Compound & Symmetry & Theory & Result & experimental value \\
\hline
potassium strontium europium oxide K$_3$SrEu$_2$O$_6$ & C2/m, #12 & r²SCAN & m(Eu) 5.86 μ_B & - \\
Co2Ir & Cmcm & r²SCAN & m(Ir) 0.78 μ_B & - \\
CrNi$_6$Ir intermetallic & I4/mmm, #139 & r²SCAN & m(Cr) -2.49 μ_B; m(Ir) 0.35 μ_B & - \\
RbAgNpBr6 & P-31c & r2SCAN+rVV10 & m(Np) 2.98 μ_B & - \\
AsSeU & P4/nmm, #129 & r²SCAN & m(U) 2.42 μ_B; m(As) -0.04 μ_B; m(Se) -0.05 μ_B & ordered moment 1.36 μB (for U, neutron diffraction) \\
strontium nickel antimonide Sr$_5$Ni$_2$Sb & I4/mcm, #140 & r²SCAN & m(Ni) 0.05 μ_B & - \\
rubidium gallium uranium bromide RbGaUBr$_6$ & P$\bar{3}$1c, #163 & r2SCAN+U & m(U) 1.97 μ_B & - \\
titanium iron carbide TiFe$_3$C & Pm$\bar{3}$m, #221 & r²SCAN & m(Ti) -0.48 μ_B & - \\
C$_{12}$H$_{12}$AgCuN$_3$O$_7$ & P$\bar{1}$, #2 & r2SCAN+rVV10 & m(Cu) 0.66 μ_B & - \\
CeGa intermetallic & Cmcm, #63 & r²SCAN & m(Ce) 1.01 μ_B & - \\
MnNaO$_8$S$_2$ & P$\bar{1}$, #2 & r2SCAN+U & m(Mn) 3.38 μ_B & - \\
LaCu & Cmcm & r²SCAN & m(La) 0.05 μ_B & - \\
Sr2MnPtO6 & I4/m & r2SCAN+U & m(Mn) 2.87 μ_B; m(Pt) 0.11 μ_B & - \\
rutile CrO$_2$ & P4$_2$/mnm, #136 & r2SCAN+U & m(Cr) 1.91 μ_B; m(O) -0.16 μ_B & - \\
Cu2PS4 & I-42m & r²SCAN & m(Cu) 0.20 μ_B; m(S) 0.06 μ_B & - \\
silver copper chloride Ag$_5$CuCl$_8$ & I$\bar{4}$, #82 & r2SCAN+U+rVV10 & m(Cu) 0.53 μ_B & - \\